DFT results

Crystal, System, Theory, Remark, Result
the reaction MoF3* → MoF2* + F* on Si-terminated tetragonal MoSi2(112), -, harmonic transition-state theory on optB88-vdW//rev-vdW-DF2, the same calculation in rev-vdW-DF2 missed its lab check on barriers; further bonds break past the saddle, log10 kf(200 °C) in s⁻¹ 12.5; log10 kf(300 °C) in s⁻¹ 12.6; log10 kf(400 °C) in s⁻¹ 12.7
the reaction CH3NH* → CH3N* + H* on Ru(10-15), -, harmonic transition-state theory on optB88-vdW//rev-vdW-DF2, the same calculation in rev-vdW-DF2 missed its lab check on barriers, log10 kf(200 °C) in s⁻¹ 4.4; log10 kf(300 °C) in s⁻¹ 6.0; log10 kf(400 °C) in s⁻¹ 7.1; log10 of the backward rate constant in site⁻¹ s⁻¹ at 300 °C and unit coverages 3.3
CC(C)NH₂(a) → CCNH₂(a) + C(a) on the cobalt (0001) surface, -, harmonic transition-state theory on RPBE//rev-vdW-DF2, -, log10 kf(200 °C) in s⁻¹ 0.8; log10 kf(300 °C) in s⁻¹ 3.0; log10 kf(400 °C) in s⁻¹ 4.6; log10 of the backward rate constant in site⁻¹ s⁻¹ at 300 °C and unit coverages 6.3
elementary step acac* + H₂O* -> Hacac* + OH* on the Ir(211) surface, "Hacac: acetylacetone (enol), acac: acetylacetonate", harmonic transition-state theory on RPBE//rev-vdW-DF2, -, "log₁₀(k1/s⁻¹), forward step, per site with θ = 1 for each adsorbed reactant, T = 200 °C 8.5; log₁₀(k1/s⁻¹), forward step, per site with θ = 1 for each adsorbed reactant, T = 300 °C 9.1; log₁₀(k1/s⁻¹), forward step, per site with θ = 1 for each adsorbed reactant, T = 400 °C 9.5; log10 of the backward rate constant in site⁻¹ s⁻¹ at 300 °C and unit coverages 11.1"
reaction TiCpNCl2* → TiNCl2* + (Cp)* on N/Ti-terminated TiN(100), -, harmonic transition-state theory on RPBE//rev-vdW-DF2, -, log10 kf(200 °C) in s⁻¹ -11.3; log10 kf(300 °C) in s⁻¹ -7.2; log10 kf(400 °C) in s⁻¹ -4.2; log10 of the backward rate constant in site⁻¹ s⁻¹ at 300 °C and unit coverages -2.5
Langmuir–Hinshelwood step H₂* + Cl* → HCl* + H* on Si-terminated CoSi₂(111), -, harmonic transition-state theory on rev-vdW-DF2, this method missed its lab check on barriers, "log₁₀(k1/s⁻¹), forward step, per site with θ = 1 for each adsorbed reactant, T = 200 °C -1.5; log₁₀(k1/s⁻¹), forward step, per site with θ = 1 for each adsorbed reactant, T = 300 °C 0.4; log₁₀(k1/s⁻¹), forward step, per site with θ = 1 for each adsorbed reactant, T = 400 °C 1.7; log10 of the backward rate constant in site⁻¹ s⁻¹ at 300 °C and unit coverages 6.2"
the reaction RhH(PF3)* → RhH* + PF3* on Si-terminated MnP-type RhSi(011) (axes b < a < c), -, harmonic transition-state theory on rev-vdW-DF2, this method missed its lab check on barriers, log10 kf(200 °C) in s⁻¹ -3.0; log10 kf(300 °C) in s⁻¹ -0.3; log10 kf(400 °C) in s⁻¹ 1.6; log10 of the backward rate constant in site⁻¹ s⁻¹ at 300 °C and unit coverages 5.6
the reaction CH2NH2* → CH2NH* + H* on Si-terminated C49-TiSi2(021) (axes a < c < b), -, harmonic transition-state theory on optB88-vdW//rev-vdW-DF2, the same calculation in rev-vdW-DF2 missed its lab check on barriers; the surface itself rearranges, log10 kf(200 °C) in s⁻¹ 2.0; log10 kf(300 °C) in s⁻¹ 3.9; log10 kf(400 °C) in s⁻¹ 5.3; log10 of the backward rate constant in site⁻¹ s⁻¹ at 300 °C and unit coverages 3.1